Simulation summary

| compound | symmetry | case | functional | remark | result |
|---|---|---|---|---|---|
| CuNi2Hf | I4/mmm | - | PET-OMat-S (machine-learned potential) | - | bulk modulus 164 GPa |
| C15 Ir2Sc | - | Lu_Sc, 1 in 8 | TPSS | - | density of states within about 0.4 eV of the Fermi level 0.791 states/eV per atom |
| ZrYB4(11-20) slab | P6/mmm | 9.6 Å film | PBEsol | - | density of states within about 0.2 eV of the Fermi level 0.367 states/eV per atom |
| Pb4SnSe5 | R-3m | S substituting for Se (site 2 of 3), 5% S | r2SCAN | - | computed widest gap near the Fermi level 0.384 eV; computed gap between filled and empty levels 0.384 eV |
| Pd6Ca2Si(0001) slab | R-3m | 15.1 Å film | HISS | doubtful: it includes the strain energy of another functional's geometry | surface energy 1.22 J/m² |
| Sc2SbSe(001) slab | Pnma | 6.7 Å film | PBEsol | - | work function 2.20 eV |
| V3Ba2O9 | P21 | Cr_V (site 3 of 3), 1 in 6 | HSE06 | doubtful: differences from other cells or methods may come from unequal k-meshes, smearings or other settings | largest spin moment on one atom 2.534 μB |
| KSe | P-62m | - | r2SCAN | - | lattice constant a 8.919 Å; lattice constant c 6.048 Å |
| Zn2AgPd9 | P4/mmm | Ag_Pd^{0} (site 2 of 4), 48-atom cell, from the pure elements | PET-MAD-S 1.6 (machine-learned potential) | - | formation energy 0.27 eV |
| AlRuNbMg | F-43m | - | r2SCAN | - | lattice constant a 6.280 Å; density 6.579 g/cm³; mean distance to the nearest neighbour 2.719 Å; shortest distance between two atoms 2.719 Å |
| Hf2ZrSeS5 | Cm | - | HSE06+D3(BJ) | - | computed band gap 1.64 eV |
| Pd5Zn2Si | Pbam | Cu substituting for Zn, 1 in 8 | HSE06 | - | density of states within about 0.4 eV of the Fermi level 0.205 states/eV per atom |